Simulation summary

Task: estimate the RPBE//rev-vdW-DF2 result for the elementary step CH$_{3}$C(CH$_{2}$)CHC(CH$_{3}$)CH$_{2}$O* + O* → CH$_{3}$C(CH)CHC(CH$_{3}$)CH$_{2}$O* + OH* on Ru(10-11).
Answer: activation barrier with respect to the separately adsorbed reactants 1.31 eV

Task: estimate the r²SCAN+rVV10//rev-vdW-DF2 result for the surface reaction Mo(OH)* + H* = Mo* + H$_{2}$O* on the (111) facet of Mo (remark: the same calculation in rev-vdW-DF2 missed its lab check; the saddle is only one stage's, and another may be higher; DFT didn't follow the whole path).
Answer: activation barrier with respect to the separately adsorbed reactants 2.03 eV

Task: estimate the rev-vdW-DF2 result for the reaction CH2CHCHCHO* + O* → CH2CHCHCO* + OH* on Rh(211) (remark: this method missed its lab check).
Answer: activation barrier with respect to the separately adsorbed reactants 1.51 eV

Task: estimate the optB88-vdW//rev-vdW-DF2 result for the reaction Al(CH3)3Cl* + TiCpCl2* → Ti(CH3)CpCl2* + Al(CH3)2Cl* on Al-terminated Al3Ti(110) (remark: the same calculation in rev-vdW-DF2 missed its lab check; only an estimate, as no saddle converged).
Answer: activation barrier with respect to the separately adsorbed reactants 1.41 eV

Q: What does r²SCAN+rVV10//rev-vdW-DF2 give for the reaction Ir(EtCp)(cod)* + O* → Ir(cyclo[CCH2CH2CHCHCH2CH2CH])(EtCp)* + OH* on Ir(111) (cod: 1,5-cyclooctadiene) (remark: the same calculation in rev-vdW-DF2 missed its lab check; a lower path, on which other bonds change too, may exist)?
A: The activation barrier with respect to the separately adsorbed reactants is 0.94 eV.

Q: What does rev-vdW-DF2 give for Al(CH$_{3}$)$_{3}$Cl* + WOCl$_{3}$* → Al(CH$_{3}$)$_{2}$Cl* + WO(CH$_{3}$)Cl$_{3}$* on W(110) (remark: this method missed its lab check; a bond is so stretched that an adsorbate may be little more than its pieces; the barrier may be far too high, as the path may not begin at the reactant's lowest pose; only an estimate, as no saddle converged; further bonds break past the saddle)?
A: The activation barrier with respect to the separately adsorbed reactants is 3.07 eV.

Q: What does RPBE//rev-vdW-DF2 give for the surface reaction W(CH$_{3}$)* + H* → W* + CH$_{4}$* on the Si-terminated tetragonal WSi$_{2}$(112) surface (remark: probably too high; only an estimate, as no saddle converged)?
A: The activation barrier with respect to the separately adsorbed reactants is 1.30 eV.

Q: What does RPBE//rev-vdW-DF2 give for the reaction Mo(N(CH3)2)* + H* → Mo* + HN(CH3)2* on Si-terminated Mo3Si(110) (remark: the saddle is only one stage's, and another may be higher; DFT didn't follow the whole path)?
A: The activation barrier with respect to the separately adsorbed reactants is 1.41 eV.

Q: What does optB88-vdW//rev-vdW-DF2 give for the elementary step CH$_{3}$CH(CH$_{3}$)NC(CH$_{3}$)NC(CH$_{2}$)CH$_{3}$* + O* → CH$_{3}$CH(CH$_{3}$)NC(CH$_{3}$)NC(CH$_{2}$)CH$_{2}$* + OH* on Cu(111) (remark: the same calculation in rev-vdW-DF2 missed its lab check)?
A: The activation barrier with respect to the separately adsorbed reactants is 0.40 eV.

Q: What does r²SCAN+rVV10//rev-vdW-DF2 give for the AlH(CH3)2 + RuF5 → AlH(CH3)2F + RuF4 reaction with all species adsorbed on Al-terminated RuAl(100) (remark: the same calculation in rev-vdW-DF2 missed its lab check)?
A: The activation barrier with respect to the separately adsorbed reactants is 0.58 eV.

Q: What does rev-vdW-DF2 give for the reaction MoI4* + Si* → MoI3* + SiI* on Si-terminated hexagonal MoSi2(10-11) (remark: this method missed its lab check; the surface itself rearranges; a lower path, on which other bonds change too, may exist)?
A: The activation barrier with respect to the separately adsorbed reactants is 0.73 eV.

Task: estimate the r²SCAN+rVV10//rev-vdW-DF2 result for the reaction ScCp2Cl* + AlH3* → ScCp2* + AlH3Cl* on Al/Sc-terminated Al3Sc(111) (remark: the same calculation in rev-vdW-DF2 missed its lab check; a lower path, on which other bonds change too, may exist; only an estimate, as no saddle converged).
Answer: activation barrier with respect to the separately adsorbed reactants 0.71 eV

Q: What does rev-vdW-DF2 give for the reaction Co(tmeda)Cl2* + SiCl3* → Co(tmeda)Cl* + SiCl4* on Si-terminated CoSi2(111) (tmeda: tetramethylethylenediamine) (remark: this method missed its lab check; close to its periodic image, so may depend on the cell's size; further bonds break past the saddle)?
A: The activation barrier with respect to the separately adsorbed reactants is 0.12 eV.

Task: estimate the RPBE//rev-vdW-DF2 result for the surface reaction Al(C$_{2}$H$_{5}$)$_{2}$* + IrCl(CO)$_{3}$* ⟶ Al(C$_{2}$H$_{5}$)$_{2}$Cl* + Ir(CO)$_{3}$* on the Al/Ir-terminated IrAl(110) slab (remark: only an estimate, as no saddle converged; the top lies below the separated reactants or products).
Answer: activation barrier with respect to the separately adsorbed reactants -0.16 eV